- MgO, Ti$_\text{Mg}$–H$_\text{i}$, charge -1, C3v symmetry, atom: the defect's H, with 1 Ti, 3 Mg and 4 O as neighbours: r2SCAN largest eigenvalue of the on-site force-constant matrix (all other atoms held fixed) 14.2 eV/Å², second-largest eigenvalue of the single-atom Hessian (all other atoms frozen) 9.45 eV/Å², self-force constant along the softest principal axis with the rest of the lattice frozen 9.44 eV/Å², H − D isotopic difference in harmonic zero-point vibrational energy (ZPVE) 92 meV
- α-quartz SiO$_2$(0001) with 9.7 geminal silanols per nm², reaction O-H* + AlMe3 → O-AlMe2* + CH4 (first ligand exchange), periodic surface cell, 1.44 nm²: ωB97M-V//r²SCAN+rVV10 with a CCSD(T) cluster correction (remark: r2SCAN+rVV10 missed its lab check on barriers) activation energy with respect to the adsorbed reactant 0.83 eV, TS energy vs. separated reactants -0.16 eV, energy barrier of the reverse surface reaction, from adsorbed products 2.02 eV, maximum uphill energy along the full pathway through desorption, from any state to any later one 0.83 eV
- gaseous SiHI2, name: diiodosilyl radical: binary-encounter-Bethe (BEB) theory on G0W0 levels//ωB97X-D3(BJ) (remark: not checked against measurements) electron-impact ionization rate constant (Maxwellian EEDF, T$_e$ = 2 eV) 8.6e-16 m³/s, electron-impact ionization rate constant (Maxwellian EEDF, T$_e$ = 3 eV) 6e-15 m³/s, electron-impact ionization rate constant (Maxwellian EEDF, T$_e$ = 5 eV) 3.3e-14 m³/s, electron-impact ionization rate constant (Maxwellian EEDF, T$_e$ = 10 eV) 1.4e-13 m³/s
- Ru replacing W at the (114)[1$\bar{1}$0] STGB in C11b WSi$_2$, solute swapped for a W atom 2.5 Å from the plane of the boundary, one per 0.82 nm² of boundary area: r2SCAN (remark: not checked against measurements) solute binding energy relative to a substitutional site in bulk WSi$_2$, negative if bound -0.65 eV
- a-In–Ga–Zn–O with cation ratio In:Ga:Zn = 2:3:1, O atom (bonded to 2 In and 2 Ga; 3.00 Å from the defect) at interstitial H (charge -1; as H on metal; nearest metals In at 1.7 Å, In at 3.0 Å, Ga at 3.1 Å, Ga at 3.3 Å and Ga at 3.6 Å): HSE06 on r²SCAN geometries (remark: such values missed their lab check; a learned potential made the glass; usually not the lowest form at this charge) ¹⁷O QCC (C_Q) -3.33 MHz
- hexagonal MoTe$_2$, point defect Ru$_\text{i}$: HSE06 nearest-neighbour Ru–Mo distance, charge state +1 2.59 angstrom, nearest-neighbour Ru–Te distance, charge state 0 2.59 angstrom, nearest-neighbour Ru–Mo distance, charge state -1 2.41 angstrom, nearest-neighbour Ru–Mo distance, charge state -2 2.38 angstrom
- PH$_3$* dissociation to PH$_2$* and H* on Mo/Si-terminated t-MoSi$_2$(110): RPBE//rev-vdW-DF2 activation energy from the adsorbed reactant 0.83 eV, energy of the activated complex relative to the reactant in the gas phase -0.17 eV
- gaseous BrCN, name: cyanogen bromide: binary-encounter-Bethe (BEB) theory on G0W0 levels//ωB97X-D3(BJ) (remark: not checked against measurements) electron-impact ionization rate constant (Maxwellian EEDF, T$_e$ = 2 eV) 8.7e-17 m³/s, electron-impact ionization rate constant (Maxwellian EEDF, T$_e$ = 3 eV) 9.5e-16 m³/s, electron-impact ionization rate constant (Maxwellian EEDF, T$_e$ = 5 eV) 7.5e-15 m³/s, electron-impact ionization rate constant (Maxwellian EEDF, T$_e$ = 10 eV) 4.4e-14 m³/s
- vacant Ga site with added H near the interface between amorphous HfO$_2$ and the amorphous InGaZnO$_4$ beneath it, 1.0 angstroms inside the InGaZnO$_4$ (amorphous) from interface 1: HSE06 (remark: one site in one model; includes a wider rearrangement of the stack; an unsure charge correction; a broken-symmetry spin state; not checked against measurements) binding energy with respect to atomic H (positive = exothermic binding), q = +4 → +4 4.87 eV, energy required to remove the H atom to a free atom, with the Fermi level at the VBM of amorphous InGaZnO$_4$ 4.87 eV, energy released on binding a free H atom, with the Fermi level at mid-gap of amorphous InGaZnO$_4$ 4.78 eV
- AlN, Ca$_\text{Al}$–Ca$_\text{Al}$, lowest-energy structure taken separately for each charge: HSE06 (remark: not checked against measurements) Ω$_{rel}$ at q = 0 24.0 Å3, strain derivative of the formation energy in charge state 0 under tensile biaxial strain in the (001) plane -580 meV/%, lowest slope of formation energy vs. tensile strain among defect orientations, uniaxial stress along [100], charge 0 -214 meV/%, strain derivative of the defect formation energy for uniaxial stress along [100] (tensile strain positive), charge state 0, maximum over defect orientations -196 meV/%
- GaN, Al$_\text{Ga}$–Mn$_\text{Ga}$, charge +1, spin 3/2, about C1 symmetry, nucleus: Mn with 4 N at 1.87 to 1.93 Å, part of the defect and with the most spin: PBEsol on HSE06 geometries (remark: transition-metal guests' couplings missed their lab check; the orbital term is left out, and may be large) isotropic ⁵⁵Mn HFC a$_{iso}$ -85.4 MHz, axial hyperfine constant b(⁵⁵Mn) (A∥ = A$_{iso}$ + 2b) -27.3 MHz
- one adsorbed Hf atom on an Os(0001) substrate: RPBE (remark: the same calculation in r2SCAN+rVV10 missed its lab check on metal adatoms) adsorption energy relative to the free atom (negative = bound) -6.755 eV
- Ga-site-doped GaP (F-43m) with 7.7×10²⁰ Si atoms per cm³ (3.12% of that sublattice), neutral dopants on a regular lattice, r2SCAN cell of the dopant-free crystal, SOC off: TASK on r²SCAN geometries (remark: not checked against measurements) band velocity at the Fermi surface normalized to the undoped band's (corrected for the dopant array's band folding) 0.94, fraction of spectral weight remaining in the unfolded band at the Fermi surface (FS) 79 %, Si band character at E$_F$ 5.0 %, replaced-atom character of the undoped band at the Fermi surface 1.9 %
- amorphous In-Zn mixed oxide with a molar In-to-Zn ratio of 5:1, O atom (bonded to 3 In at 2.03 to 2.12 Å), defect-free, melt-quenched sample 5: LAK on r²SCAN geometries (remark: such values missed their lab check; a learned potential made the glass) ¹⁷O QCC (C_Q) 4.67 MHz
- gas-phase dissociative electron attachment e⁻ + YCl2(OSiMe3) → YCl(OSiMe3) + Cl⁻: B2GP-PLYP-D3(BJ)//ωB97X-D3(BJ) (remark: not checked against measurements) thermodynamic threshold energy at 0 K 1.72 eV
- bare (111)-oriented silver surface, N atom (in H3N2; bonded to 2 H and N, and to Ag of the surface) of the adsorbed product of the step N2H4 → NHNH2* + H* (N2H4 dissociates at a bond to H), at a coverage of 0.87/nm²: r²SCAN+rVV10 (remark: the product may have lower forms) length of the N–H bond 1.02 angstrom, N-N bond distance 1.45 angstrom, N–Ag bond length to the surface 2.33 angstrom, height above the topmost non-hydrogen atom of the adsorbate-free surface 2.1 angstrom